Relaxed structures from a DFT study of a Si vacancy near the interface of Al2O3 on Si(001)

They can include metastable forms and reference structures, such as a clean host or a free molecule. Learned potentials proposed many of the starting structures, and made any amorphous part.

A periodic cell (Al54H4O93Si103), relaxed in r2SCAN:
254
Lattice="10.8885 0 0 0 10.8885 0 0.0498 0.3116 31.9149" pbc="T T T"
O 1.448 4.239 0.045
O 4.038 7.092 0.096
Si 8.372 2.579 0.532
Si 0.237 5.292 0.518
Si 5.107 5.916 0.514
Si 6.015 10.427 0.48
Si 7.744 8.755 0.612
Si 10.7 0.443 0.654
Si 2.567 3.18 0.668
Si 3.045 8.256 0.69
Si 6.876 1.332 1.824
Si 1.39 6.958 1.785
Si 6.812 6.968 1.813
Si 1.439 1.543 1.933
Si 9.57 4.158 1.862
Si 9.502 9.69 1.851
Si 4.109 4.331 1.959
Si 4.321 9.671 1.978
Si 5.523 2.831 3.126
Si 8.21 5.585 3.137
Si 0.04 8.308 3.145
Si 2.849 0.147 3.204
Si 8.218 0.126 3.321
Si 0.018 2.847 3.298
Si 2.714 5.651 3.285
Si 5.551 8.259 3.346
Si 6.867 4.207 4.513
Si 9.567 6.949 4.531
Si 1.429 9.663 4.518
Si 4.165 1.525 4.566
Si 1.393 4.236 4.615
Si 4.117 6.946 4.642
Si 9.58 1.488 4.652
Si 6.892 9.632 4.673
Si 0.086 0.112 5.933
Si 2.785 2.861 5.936
Si 8.208 2.88 5.946
Si 5.504 5.548 5.918
Si 0.029 5.601 5.941
Si 2.759 8.325 5.948
Si 5.498 0.143 5.957
Si 8.255 8.275 5.982
Si 1.431 1.481 7.294
Si 6.865 1.505 7.308
Si 4.152 4.208 7.288
Si 9.574 4.23 7.309
Si 6.86 6.909 7.297
Si 1.411 6.95 7.3
Si 4.127 9.665 7.311
Si 9.621 9.655 7.303
Si 2.79 5.569 8.639
Si 2.77 0.123 8.681
Si 8.25 0.137 8.652
Si 0.058 2.843 8.654
Si 5.503 2.866 8.664
Si 8.22 5.58 8.68
Si 0.065 8.306 8.672
Si 5.497 8.281 8.659
Si 4.15 1.49 9.992
Si 9.591 1.492 10.044
Si 1.432 4.206 9.995
Si 6.874 4.211 10.03
Si 4.148 6.898 10.027
Si 9.584 6.961 10.014
Si 1.404 9.649 10.047
Si 6.887 9.651 9.989
Si 5.545 0.156 11.326
Si 0.058 5.58 11.334
Si 0.038 0.115 11.441
Si 2.786 2.831 11.359
Si 8.222 2.865 11.417
Si 5.54 5.562 11.43
Si 2.759 8.244 11.375
Si 8.232 8.31 11.401
Si 4.173 9.645 12.578
Si 1.436 1.486 12.742
Si 4.206 4.109 12.72
Si 9.585 4.282 12.72
Si 1.382 6.887 12.749
Si 6.869 1.49 12.763
Si 6.911 6.946 12.791
Si 9.528 9.674 12.825
Si 2.816 5.463 14.015
Si 5.545 8.439 14.044
Si 2.899 10.975 14.002
Si 0.031 2.903 14.061
Si 10.87 8.228 14.148
Si 8.143 0.16 14.242
Si 5.484 2.748 14.224
Si 8.281 5.594 14.227
Si 4.185 6.941 15.165
Si 1.469 9.629 15.263
Si 1.563 4.053 15.422
Si 9.552 1.625 15.47
Si 6.885 4.171 15.498
Si 4.414 1.05 15.57
Si 6.491 9.979 15.615
Si 9.531 7.015 15.709
Si 0.525 0.533 16.423
Si 5.689 5.907 16.642
Si 2.678 8.081 16.631
Si 2.403 2.053 16.652
Si 0.495 5.734 16.756
O 1.56 6.962 17.061
Si 7.748 8.342 17.062
Si 7.989 2.679 17.198
O 6.758 7.024 17.201
O 7.104 1.4 17.524
H 4.918 5.338 17.761
O 3.581 8.625 17.804
H 0.12 11.039 17.798
O 0.401 5.015 18.207
O 2.248 2.258 18.278
O 8.406 3.504 18.485
O 8.275 8.912 18.453
O 5.138 0.424 19.039
Al 6.787 0.954 19.3
Al 1.027 3.606 19.276
O 1.499 10.005 19.267
Al 1.62 0.828 19.386
Al 3.735 8.315 19.51
O 8.644 0.644 19.644
O 0.288 2.022 19.625
O 2.469 4.656 19.571
O 5.467 7.707 19.608
O 5.326 4.814 19.795
Al 1.158 6.04 19.798
O 7.889 5.657 19.883
O 2.238 7.473 19.994
Al 8.538 9.736 20.047
Al 6.23 6.212 20.072
O 10.677 7.2 20.097
Al 7.686 3.813 20.183
O 6.598 2.397 20.316
Al 0.829 8.786 20.368
Al 4.38 11.082 20.543
Al 9.772 1.589 20.62
Al 3.865 4.452 20.581
O 0.283 4.663 20.602
O 2.796 1.004 20.66
Al 9.105 6.656 20.74
O 6.899 10.252 20.735
O 10.14 9.647 20.79
O 4.224 9.356 20.863
O 8.072 8.105 21.127
Al 5.983 8.704 21.09
O 9.099 3.16 21.192
O 4.121 3.079 21.636
O 6.061 6.668 21.808
O 10.609 0.942 22.026
Al 5.845 2.527 22.044
O 3.367 5.523 22.015
O 5.103 0.796 22.061
O 6.934 4.097 22.073
O 1.347 9.22 22.119
Al 2.862 1.906 22.154
Al 10.421 4.418 22.169
O 9.084 5.692 22.251
O 1.535 3.103 22.436
Al 10.596 10.05 22.521
Al 4.615 6.485 22.781
Al 6.68 10.905 22.755
O 7.358 1.67 22.872
Al 8.194 8.443 22.926
O 6.218 9.08 22.861
Al 8.312 3.114 22.999
Al 2.162 4.647 23.001
O 0.705 5.6 23.076
Al 7.213 5.581 23.131
O 9.989 8.302 23.186
O 8.374 10.22 23.228
O 3.959 7.97 23.326
O 2.159 0.876 23.39
Al 2.423 8.811 23.416
Al 0.415 1.783 23.531
O 10.058 3.156 23.484
O 5.31 2.776 23.973
O 5.48 5.596 24.002
Al 10.905 7.003 23.953
O 7.678 7.129 23.996
O 10.712 10.856 24.247
O 7.942 4.347 24.34
Al 5.006 9.198 24.317
O 2.992 4.166 24.463
O 5.785 10.835 24.507
O 1.458 7.865 24.578
Al 4.761 4.228 24.727
O 3.208 9.761 24.778
Al 9.097 10.515 24.83
Al 2.182 0.46 25.129
Al 5.122 1.433 25.055
O 1.049 2.055 25.346
O 10.261 6.175 25.375
Al 8.873 5.082 25.602
O 3.489 1.6 25.695
Al 7.4 7.688 25.666
O 5.716 8.292 25.691
O 8.538 9.071 25.707
Al 2.331 3.158 25.858
O 8.578 0.628 26.212
Al 2.019 8.466 26.186
O 1.434 10.239 26.442
O 4.514 4.371 26.504
O 7.729 6.113 26.473
O 5.895 2.039 26.555
O 1.852 4.904 26.62
O 9.874 4.25 26.83
O 3.474 7.451 26.775
Al 0.281 5.774 26.928
Al 3.408 5.723 27.068
Al 7.36 1.387 27.179
O 0.814 7.545 27.191
Al 5.186 8.121 27.44
Al 8.235 9.771 27.371
O 2.764 2.89 27.724
Al 4.741 2.87 27.662
O 7.266 8.311 27.72
Al 0.401 10.889 27.722
Al 9.671 2.996 27.994
O 9.945 9.742 27.976
O 7.966 2.661 28.186
Al 7.624 6.612 28.192
O 7.054 10.906 28.223
O 10.618 1.541 28.337
O 5.665 6.558 28.285
O 4.676 9.426 28.416
Al 10.655 8.151 28.49
O 9.445 6.908 28.55
O 0.513 5.256 28.703
O 4.444 1.36 28.777
Al 1.91 4.215 28.796
Al 2.716 1.555 28.939
O 3.325 5.292 28.851
O 1.798 10.96 28.922
O 5.608 3.777 28.957
Al 5.461 10.765 29.113
O 7.964 5.241 29.315
Al 5.007 5.397 29.409
Al 7.288 3.65 29.528
Al 9.816 5.425 29.62
O 9.904 3.527 29.692
O 1.656 2.722 29.869
O 0.569 8.583 29.91
Al 10.871 2.094 30.151
Al 1.415 9.953 30.353
O 5.712 10.929 30.838
O 0.408 0.446 31.016
O 5.532 5.541 31.032
H 8.209 8.688 31.144
O 7.526 3.166 31.157
O 10.278 6.023 31.184
H 3.433 2.866 31.509
O 2.628 9.635 31.497
O 9.786 1.987 31.882

A periodic cell (Al54H4O93Si103), relaxed in r2SCAN:
254
Lattice="10.8885 0 0 0 10.8885 0 0.0498 0.3116 31.9149" pbc="T T T"
O 4.078 7.093 0.076
Si 8.39 2.575 0.541
Si 0.275 5.3 0.501
Si 5.142 5.919 0.519
Si 6.04 10.433 0.477
Si 2.604 3.199 0.634
Si 7.773 8.764 0.591
Si 10.72 0.424 0.666
Si 3.082 8.256 0.673
Si 6.904 1.327 1.829
Si 9.616 4.153 1.844
Si 1.429 6.959 1.77
Si 6.856 6.97 1.794
Si 1.481 1.549 1.896
Si 9.527 9.678 1.851
Si 4.14 4.331 1.95
Si 4.354 9.669 1.967
Si 5.556 2.834 3.116
Si 8.257 5.587 3.114
Si 0.08 8.305 3.132
Si 2.888 0.156 3.18
Si 8.254 0.122 3.316
Si 0.066 2.843 3.275
Si 2.75 5.653 3.272
Si 5.593 8.258 3.327
Si 6.912 4.21 4.49
Si 9.611 6.945 4.515
Si 1.473 9.666 4.494
Si 4.206 1.524 4.551
Si 9.63 1.484 4.629
Si 1.436 4.233 4.597
Si 4.163 6.944 4.621
Si 6.931 9.626 4.662
Si 0.136 0.112 5.908
Si 5.544 0.144 5.934
Si 2.83 2.862 5.915
Si 8.26 2.88 5.911
Si 5.552 5.549 5.893
Si 0.076 5.598 5.917
Si 2.809 8.328 5.918
Si 8.302 8.271 5.96
Si 1.483 1.478 7.272
Si 6.921 1.507 7.275
Si 4.203 4.208 7.263
Si 9.624 4.224 7.28
Si 1.465 6.947 7.269
Si 6.908 6.907 7.276
Si 4.176 9.663 7.284
Si 9.672 9.653 7.275
Si 2.828 0.12 8.647
Si 8.307 0.14 8.612
Si 0.11 2.843 8.617
Si 5.564 2.868 8.623
Si 2.845 5.572 8.607
Si 8.273 5.571 8.642
Si 0.123 8.303 8.631
Si 5.546 8.283 8.626
Si 4.217 1.489 9.95
Si 6.943 9.657 9.948
Si 9.65 1.491 10.011
Si 1.486 4.205 9.959
Si 6.928 4.213 10
Si 4.202 6.901 10
Si 9.645 6.951 9.966
Si 1.466 9.638 10.01
Si 5.611 0.162 11.285
Si 2.855 2.825 11.298
Si 0.123 5.588 11.291
Si 2.819 8.247 11.339
Si 8.289 8.3 11.327
Si 8.284 2.866 11.365
Si 5.596 5.565 11.382
Si 0.107 10.995 11.378
Si 4.245 9.65 12.546
Si 1.521 1.472 12.677
Si 6.943 1.492 12.728
Si 4.243 4.122 12.671
Si 9.646 4.287 12.668
Si 1.452 6.877 12.721
Si 6.968 6.964 12.738
Si 9.609 9.631 12.742
Si 0.141 2.91 13.936
Si 2.884 5.464 13.98
Si 5.59 8.416 13.991
Si 2.959 10.962 13.954
Si 5.513 2.738 14.14
Si 8.365 5.643 14.135
Si 0.052 8.231 14.091
Si 8.222 10.984 14.129
Si 4.193 6.981 15.177
Si 1.575 9.572 15.241
Si 9.783 1.454 15.256
Si 6.797 4.347 15.349
Si 1.607 4.053 15.375
Si 4.428 1.101 15.517
Si 6.614 9.912 15.536
Si 9.604 7.017 15.665
Si 0.657 0.451 16.335
O 9.084 2.272 16.546
Si 2.416 2.063 16.613
Si 5.687 5.973 16.601
Si 2.728 8.078 16.582
Si 0.563 5.733 16.723
Si 7.957 3.28 17.032
Si 7.825 8.309 17.027
O 1.618 6.943 17.078
O 6.815 7.017 17.217
H 0.117 0.209 17.704
H 4.993 5.33 17.736
O 3.571 8.656 17.8
O 0.412 5.007 18.185
O 2.196 2.266 18.251
O 8.322 8.884 18.437
O 7.775 3.397 18.558
O 5.22 0.509 19.095
Al 1.033 3.598 19.25
Al 1.553 0.83 19.34
O 1.472 10.004 19.284
Al 3.684 8.325 19.485
O 8.576 0.647 19.639
O 0.233 2.034 19.614
O 2.475 4.639 19.61
O 5.408 7.699 19.624
Al 6.779 0.832 19.762
Al 1.131 6.035 19.79
O 5.418 4.732 19.927
O 7.86 5.647 19.924
O 2.208 7.469 20.007
Al 8.54 9.659 20.034
Al 6.213 6.24 20.078
O 10.651 7.195 20.119
Al 7.401 3.848 20.322
Al 0.808 8.779 20.375
Al 4.316 0.229 20.546
O 2.739 1.041 20.629
Al 9.716 1.626 20.619
O 6.51 2.331 20.565
Al 3.872 4.422 20.625
O 0.233 4.655 20.573
Al 9.091 6.623 20.771
O 4.182 9.387 20.828
O 10.121 9.659 20.794
O 6.905 10.183 20.756
O 8.071 8.083 21.149
Al 5.898 8.691 21.138
O 8.982 3.166 21.188
O 4.051 3.051 21.711
O 6.013 6.706 21.823
O 10.54 0.958 22.029
O 3.355 5.511 22.03
O 5.08 0.737 22.104
Al 2.728 1.926 22.14
O 1.318 9.234 22.13
Al 5.748 2.495 22.229
O 6.852 4.106 22.174
Al 10.399 4.401 22.164
O 9.055 5.677 22.291
O 1.436 3.138 22.419
Al 10.572 10.061 22.523
Al 4.581 6.484 22.808
Al 8.173 8.439 22.943
O 6.147 9.094 22.899
Al 6.616 10.9 22.922
O 7.3 1.667 23.025
Al 8.263 3.118 23.038
Al 2.126 4.654 23.01
O 0.674 5.613 23.067
Al 7.184 5.587 23.203
O 9.963 8.314 23.2
O 3.906 7.963 23.344
O 8.311 10.21 23.279
O 2.087 0.907 23.402
Al 2.373 8.805 23.437
O 10.004 3.159 23.488
Al 0.336 1.785 23.562
O 5.238 2.759 24.05
O 5.437 5.597 24.037
Al 10.862 6.995 23.967
O 7.639 7.146 24.026
O 10.667 10.87 24.248
O 7.906 4.348 24.391
Al 4.937 9.184 24.359
O 2.947 4.133 24.458
O 1.411 7.864 24.596
O 5.718 10.825 24.596
Al 4.7 4.237 24.769
O 3.153 9.778 24.776
Al 9.065 10.517 24.864
Al 2.11 0.471 25.146
Al 5.044 1.422 25.145
O 0.985 2.069 25.362
O 10.218 6.171 25.387
Al 8.839 5.082 25.646
Al 7.364 7.698 25.709
O 5.669 8.279 25.717
O 8.507 9.076 25.741
O 3.41 1.596 25.756
Al 2.257 3.186 25.893
O 8.547 0.643 26.23
Al 1.959 8.459 26.212
O 1.367 10.233 26.444
O 4.449 4.377 26.537
O 7.69 6.115 26.5
O 5.845 2.048 26.605
O 1.811 4.944 26.556
O 3.423 7.458 26.807
O 9.849 4.249 26.858
Al 0.253 5.764 26.942
Al 3.333 5.726 27.106
Al 7.328 1.399 27.202
O 0.764 7.54 27.206
Al 8.198 9.773 27.408
Al 5.137 8.119 27.468
Al 4.685 2.884 27.706
O 7.232 8.308 27.739
O 2.687 2.926 27.776
Al 0.36 10.877 27.754
Al 9.648 2.992 28.023
O 9.903 9.735 28.013
O 7.938 2.669 28.209
Al 7.59 6.609 28.222
O 7.016 10.911 28.234
O 5.628 6.563 28.309
O 10.583 1.529 28.365
O 4.641 9.44 28.424
Al 10.62 8.142 28.517
O 9.416 6.897 28.566
O 0.504 5.244 28.712
O 4.391 1.369 28.794
O 3.283 5.296 28.893
O 1.773 10.941 28.919
Al 2.664 1.548 28.957
O 5.571 3.784 28.98
Al 1.878 4.205 28.954
Al 5.424 10.776 29.131
O 7.941 5.236 29.332
Al 4.975 5.405 29.437
Al 7.251 3.653 29.556
Al 9.795 5.417 29.637
O 9.898 3.526 29.71
O 1.621 2.679 29.937
O 0.569 8.562 29.916
Al 10.825 2.066 30.19
Al 1.415 9.931 30.361
O 5.715 10.951 30.84
O 0.396 0.406 31.02
O 5.556 5.528 31.038
H 8.242 8.708 31.119
O 7.533 3.154 31.168
O 10.293 6.031 31.18
H 3.487 2.914 31.468
O 2.662 9.623 31.466
O 9.797 1.967 31.877
O 1.55 4.582 31.896

A periodic cell (Al54H4O93Si103, charge -2), relaxed in r2SCAN:
254
Lattice="10.8885 0 0 0 10.8885 0 0.0498 0.3116 31.9149" pbc="T T T"
O 4.088 7.109 0.058
Si 8.391 2.582 0.547
Si 0.279 5.311 0.498
Si 5.147 5.934 0.523
Si 6.045 10.447 0.484
Si 2.606 3.221 0.632
Si 7.776 8.782 0.596
Si 10.72 0.436 0.678
Si 3.091 8.266 0.672
Si 6.911 1.338 1.835
Si 9.621 4.162 1.842
Si 1.435 6.97 1.769
Si 6.863 6.983 1.797
Si 1.486 1.565 1.893
Si 4.142 4.349 1.949
Si 9.535 9.691 1.855
Si 4.357 9.682 1.97
Si 5.553 2.848 3.112
Si 8.266 5.601 3.113
Si 0.084 8.314 3.132
Si 2.893 0.175 3.181
Si 8.263 0.132 3.317
Si 0.071 2.854 3.274
Si 2.754 5.667 3.275
Si 5.599 8.271 3.333
Si 6.913 4.224 4.489
Si 9.618 6.956 4.524
Si 1.475 9.682 4.497
Si 4.208 1.543 4.561
Si 9.635 1.497 4.635
Si 1.439 4.245 4.604
Si 4.168 6.957 4.631
Si 6.94 9.64 4.672
Si 0.137 0.127 5.919
Si 5.549 0.161 5.936
Si 2.833 2.876 5.929
Si 8.261 2.89 5.914
Si 0.079 5.611 5.929
Si 5.556 5.561 5.902
Si 2.811 8.341 5.923
Si 8.31 8.279 5.974
Si 1.485 1.491 7.286
Si 6.931 1.514 7.284
Si 4.209 4.22 7.277
Si 9.628 4.228 7.283
Si 6.917 6.914 7.29
Si 1.47 6.958 7.279
Si 4.186 9.683 7.274
Si 9.681 9.663 7.29
Si 2.844 0.133 8.645
Si 8.312 0.148 8.628
Si 0.1 2.849 8.63
Si 5.567 2.87 8.633
Si 2.853 5.591 8.625
Si 0.138 8.314 8.648
Si 5.549 8.303 8.624
Si 8.282 5.572 8.654
Si 4.217 1.499 9.97
Si 9.648 1.497 10.04
Si 1.48 4.217 9.967
Si 6.928 4.207 10.009
Si 4.21 6.937 10.014
Si 9.651 6.961 9.977
Si 1.496 9.653 10.023
Si 6.942 9.668 9.969
Si 5.606 0.168 11.311
Si 2.844 2.84 11.306
Si 0.129 5.603 11.306
Si 8.294 8.304 11.34
Si 0.136 0.111 11.382
Si 8.257 2.847 11.397
Si 5.6 5.589 11.359
Si 2.844 8.282 11.384
Si 4.251 4.157 12.634
Si 4.274 9.677 12.628
Si 1.539 1.467 12.705
Si 9.638 4.282 12.656
Si 1.459 6.899 12.742
Si 6.97 6.956 12.743
Si 9.636 9.644 12.731
Si 6.914 1.478 12.788
Si 0.116 2.908 13.931
Si 3.002 0.146 14.037
Si 2.899 5.479 13.978
Si 5.667 8.418 14.034
Si 5.441 2.761 14.142
Si 8.374 5.631 14.143
Si 0.06 8.249 14.115
Si 8.222 10.929 14.14
Si 9.743 1.447 15.244
Si 4.219 6.999 15.182
Si 6.772 4.342 15.325
Si 1.583 9.611 15.259
Si 1.558 4.095 15.359
Si 6.758 9.798 15.617
Si 4.361 1.267 15.653
Si 9.63 6.981 15.693
Si 0.64 0.501 16.329
O 9.025 2.244 16.541
Si 2.336 2.163 16.566
Si 5.699 5.964 16.605
Si 2.744 8.101 16.576
Si 0.578 5.761 16.701
Si 7.87 3.23 17.01
Si 7.905 8.208 17.012
O 1.644 6.96 17.089
O 6.839 6.952 17.294
H 0.115 0.27 17.713
H 4.977 5.309 17.719
O 3.569 8.671 17.815
O 2.153 2.318 18.243
O 0.435 5.036 18.182
O 8.371 8.808 18.446
O 7.734 3.361 18.552
O 5.205 0.495 19.113
Al 1.033 3.597 19.214
Al 1.541 0.844 19.285
O 1.466 10.011 19.298
Al 3.664 8.329 19.487
O 8.57 0.628 19.633
O 0.223 2.038 19.632
O 2.47 4.641 19.633
Al 6.772 0.817 19.743
O 5.382 7.688 19.653
Al 1.119 6.032 19.757
O 5.429 4.716 19.939
O 7.861 5.622 19.925
O 2.196 7.468 20.02
Al 8.544 9.633 20.006
Al 6.221 6.234 20.054
O 10.648 7.196 20.121
Al 7.375 3.829 20.297
Al 0.8 8.777 20.367
Al 4.294 0.228 20.548
O 2.721 1.047 20.608
Al 9.706 1.614 20.609
O 6.505 2.303 20.579
Al 3.873 4.415 20.62
O 0.213 4.658 20.557
Al 9.092 6.606 20.754
O 4.164 9.386 20.843
O 10.111 9.652 20.802
O 6.908 10.168 20.755
O 8.073 8.063 21.148
Al 5.882 8.697 21.127
O 8.968 3.152 21.191
O 4.038 3.044 21.716
O 6.032 6.674 21.827
O 10.517 0.955 22.039
O 3.363 5.504 22.035
O 5.065 0.725 22.115
Al 2.697 1.928 22.115
Al 10.395 4.387 22.145
O 1.312 9.233 22.135
Al 5.737 2.482 22.23
O 6.841 4.087 22.176
O 9.052 5.67 22.29
O 1.413 3.142 22.414
Al 10.569 10.058 22.519
Al 4.591 6.475 22.802
Al 8.177 8.426 22.926
O 6.13 9.084 22.894
Al 6.609 10.89 22.912
O 7.292 1.654 23.04
Al 8.253 3.111 23.023
Al 2.123 4.651 22.998
O 0.672 5.608 23.063
Al 7.181 5.583 23.178
O 9.962 8.313 23.21
O 8.297 10.194 23.283
O 2.072 0.916 23.396
O 3.903 7.946 23.35
Al 2.37 8.791 23.428
O 9.993 3.159 23.492
Al 0.32 1.786 23.558
O 5.434 5.596 24.045
Al 10.859 6.986 23.957
O 7.637 7.141 24.02
O 5.231 2.752 24.054
O 10.659 10.865 24.255
O 7.897 4.346 24.384
Al 4.931 9.178 24.352
O 2.94 4.122 24.45
O 1.41 7.853 24.594
O 5.71 10.815 24.6
Al 4.692 4.233 24.762
O 3.143 9.774 24.765
Al 9.055 10.507 24.86
Al 2.096 0.469 25.137
Al 5.034 1.413 25.142
O 0.975 2.068 25.365
O 10.213 6.169 25.382
Al 8.834 5.08 25.634
Al 7.358 7.692 25.695
O 5.664 8.275 25.715
O 8.5 9.069 25.747
O 3.399 1.588 25.757
Al 2.25 3.185 25.89
O 8.534 0.635 26.227
Al 1.954 8.455 26.206
O 1.362 10.229 26.443
O 4.44 4.373 26.533
O 1.807 4.95 26.536
O 7.689 6.116 26.496
O 5.833 2.041 26.606
O 9.844 4.246 26.849
O 3.417 7.456 26.808
Al 0.25 5.76 26.934
Al 3.325 5.722 27.105
Al 7.319 1.397 27.2
O 0.757 7.538 27.199
Al 8.189 9.77 27.408
Al 5.137 8.118 27.468
Al 4.677 2.884 27.706
O 7.222 8.308 27.747
O 2.679 2.933 27.779
Al 0.357 10.873 27.757
Al 9.645 2.99 28.017
O 9.896 9.732 28.008
O 7.933 2.671 28.2
Al 7.587 6.609 28.217
O 7.01 10.912 28.235
O 5.621 6.558 28.303
O 10.572 1.523 28.362
O 4.64 9.444 28.417
Al 10.616 8.142 28.512
O 9.413 6.895 28.558
O 0.505 5.245 28.703
O 4.382 1.369 28.793
O 3.279 5.296 28.894
O 1.769 10.94 28.916
Al 2.655 1.55 28.957
O 5.567 3.785 28.977
Al 1.873 4.207 28.987
Al 5.418 10.778 29.139
O 7.938 5.235 29.324
Al 4.972 5.407 29.442
Al 7.248 3.654 29.556
Al 9.794 5.417 29.635
O 9.899 3.53 29.696
O 1.609 2.672 29.937
O 0.57 8.57 29.901
Al 10.81 2.063 30.2
Al 1.41 9.937 30.369
O 5.713 10.961 30.84
O 0.393 0.408 31.02
O 5.56 5.539 31.036
H 8.24 8.727 31.12
O 7.542 3.153 31.159
O 10.299 6.038 31.167
O 2.675 9.621 31.447
H 3.484 2.945 31.454
O 9.798 1.975 31.856
O 1.554 4.598 31.864
